Calculated properties

Q: What does r2SCAN ΔSCF on r2SCAN+rVV10 geometries give for a surface Al atom (bonded to 3 O, and to C of the adsorbate; 0.3 Å above the adsorbate-free surface's top heavy atom) beside reacted CF2 (split into CF (on Al and O) and F (on Al)) on clean α-Al2O3(0001) (adsorption density 0.73 nm⁻²) (remark: its lab check passed, but had no case like this; other products may be lower)?
A: The Al 2p3/2 chemical shift referenced to the substrate's own Al 2p3/2 line is 0.24 eV, the initial-state component of the Al 2p3/2 binding energy shift with respect to the substrate line is -0.07 eV and the Al 2p3/2 XPS shift due to final-state effects, measured from the substrate's own peak is 0.31 eV.